When Ag2FeI4 [I-42m] is calculated with r²SCAN+rVV10, the volume is 35.4 Å³/atom.